Calculated properties

Mn2As3P5 in P1; GGA-PBEsol; cell volume per atom: 15 A^3/atom
Al4Sb3As in R-3m, no. 166, at 6 GPa; DFT-LDA; cell volume per atom: 20 A^3/atom
TiNiCuZn in F-43m; r²SCAN; cell volume per atom: 13 A^3/atom
Si3CGe2 in I-4m2; r²SCAN; cell volume per atom: 17 A^3/atom
LaInGe2 in P-3m1, no. 164; MACE-MPA-0 (machine-learned potential); cell volume per atom: 26 A^3/atom
AuBiO2 in C2/m, no. 12; HSE; cell volume per atom: 18 A^3/atom
TiW3 in P2/m; GGA-PBEsol; cell volume per atom: 16 A^3/atom
CdIn2SiAsP3 in Cm, no. 8; PET-OMAD-S (machine-learned potential); cell volume per atom: 24 A^3/atom
Cu2B2S3Se in C2, no. 5, -1% biaxial strain in the (001) plane; r²SCAN; cell volume per atom: 15 A^3/atom
Li2AgSbS4 in I-42m; optB88-vdW; cell volume per atom: 23 A^3/atom
Ba2LiAuAs2 in P-6m2, no. 187, -1% biaxial strain in the (10-10) plane; r²SCAN+rVV10; cell volume per atom: 27 A^3/atom
TaRu5 in Cmmm; r²SCAN; cell volume per atom: 14 A^3/atom
Mo5Pt3 in Cmmm, no. 65; HSE03; cell volume per atom: 15 A^3/atom
Sn3Si2 in Imm2, no. 44, +0.5% uniaxial strain along [010]; SevenNet-l3i5 (machine-learned potential); cell volume per atom: 29 A^3/atom
HfRuRh2B in P4/mmm, no. 123; OFR2; cell volume per atom: 14 A^3/atom
Rh2AuZn3 in Cmmm; GGA-PBEsol; cell volume per atom: 14 A^3/atom